Task: estimate the ωB97X-D3(BJ) result for gaseous S2Cl2⁻ (doublet, anion of: disulfur dichloride).
Answer: zero-point energy correction 0.093 eV

Task: estimate the ωB97X-D3(BJ) result for gaseous SnMeBr⁻ (doublet, anion of: bromo(methyl)tin).
Answer: zero-point energy correction 0.962 eV, lowest harmonic vibrational frequency 120 1/cm and highest harmonic vibrational frequency 3123 1/cm

Q: What does ωB97X-D3(BJ) give for gaseous CoI3⁺ (quartet, rearranged, cation of: cobalt triiodide)?
A: The zero-point energy correction is 0.053 eV.

Q: What does ωB97X-D3(BJ) give for gaseous SeH(OtBu) (name: (tert-butoxo)hydridoselenium)?
A: The zero-point energy correction is 3.660 eV.

Task: estimate the ωB97X-D3(BJ) result for gaseous GaCl(NH2)⁺ (singlet, cation of: amidochlorogallium).
Answer: zero-point energy correction 0.707 eV, lowest harmonic vibrational frequency 48 1/cm and highest harmonic vibrational frequency 3691 1/cm

Q: What does ωB97X-D3(BJ) give for gaseous ZrBr⁺ (triplet, cation of: zirconium monobromide)?
A: The zero-point energy correction is 0.021 eV and the harmonic vibrational wavenumber is 344 1/cm.

Q: What does ωB97X-D3(BJ) give for gaseous Rh(NH3)⁻ (triplet, anion of: amminerhodium) (remark: more diffuse functions might bind the anion more; the ion is at best metastable)?
A: The zero-point energy correction is 0.991 eV, the lowest harmonic vibrational frequency is 308 1/cm and the highest harmonic vibrational frequency is 3580 1/cm.

Task: estimate the ωB97X-D3(BJ) result for gaseous GeCl2(py)⁺ (doublet, cation of: dichloro(pyridine)germanium).
Answer: zero-point energy correction 2.594 eV

Q: What does ωB97X-D3(BJ) give for gaseous Zn(tBu)⁺ (singlet, cation of: (tert-butyl)zinc)?
A: The zero-point energy correction is 3.289 eV.

Q: What does ωB97X-D3(BJ) give for gaseous TeH (name: tellurium monohydride)?
A: The zero-point energy correction is 0.136 eV and the harmonic vibrational wavenumber is 2201 1/cm.

Task: estimate the ωB97X-D3(BJ) result for gaseous Ga(SiH3)2⁻ (singlet, anion of: bis(silyl)gallium).
Answer: zero-point energy correction 1.269 eV

Q: What does ωB97X-D3(BJ) give for gaseous FeH(CO)3⁺ (triplet, cation of: tricarbonylhydridoiron)?
A: The zero-point energy correction is 0.841 eV, the lowest harmonic vibrational frequency is 65 1/cm and the highest harmonic vibrational frequency is 2331 1/cm.